Calculated properties

Q: What does ωB97M-V//PBE0-D3(BJ) give for the gas-phase reaction [GaHMe2]2 → 2 GaHMe2 (remark: not checked against measurements)?
A: The dissociation enthalpy at 298 K is 91.5 kJ/mol, the Gibbs energy of reaction at 298 K and 1 bar is 37 kJ/mol, the Gibbs energy of reaction at 500 K and 1 bar is -1 kJ/mol and the Gibbs energy of reaction at 700 K and 1 bar is -39 kJ/mol.

Task: estimate the LAK + Boltzmann transport result for D022 Al3Ti(112) with one adsorbed O atom per cell (cell cross-section parallel to the surface: 110 Å²) (remark: the same calculation in r2SCAN missed its lab check on pure metals).
Answer: diffuseness 1 - p of electron scattering (share of drift momentum lost, 0 if specular) 0.800, added resistivity times thickness per surface of a thick film (averaged over current directions) 20.21 μΩ cm nm, added resistivity times thickness per surface of a thick film (current along [11-1]) 23.13 μΩ cm nm, added resistivity times thickness per surface of a thick film (current along [1-10]) 17.27 μΩ cm nm, diffuse-scattering cross-section per defect 12.1 Å² and rise in resistivity times thickness over the clean surface's, scaled to one defect per nm² 3.06 μΩ cm nm

Q: What does rev-vdW-DF2 on r2SCAN+rVV10 geometries give for the reaction Si-O + HBr → Si-Br + H-O of one molecule with one Si-O bond in organosilicate glass (SiCOH) with one methyl group to each Si (modelled as Si22C22O33H66) (lowest found in a search over such bonds) (remark: the same calculation in r2SCAN+rVV10 missed its lab check on reaction energies; the glass is a bond-switching model)?
A: The reaction energy (from the free gas and the empty glass, negative if favourable) is -0.26 eV.

Q: What does DFT-r2SCAN give for an O atom (bonded to 3 In and 1 Ga; to 3 In without the defect; 2.66 Å from the defect) at interstitial H (charge -1; as H on metal; nearest metals In at 1.8 Å, Zn at 2.1 Å, In at 2.6 Å, Zn at 2.8 Å and In at 3.0 Å) in amorphous In-Ga-Zn oxide (In:Ga:Zn = 4:1:1) (remark: such values missed their lab check; a learned potential made the glass; usually not the lowest form at this charge)?
A: The quadrupole coupling C_Q of ¹⁷O is -1.32 MHz and the field-gradient asymmetry η is 0.62.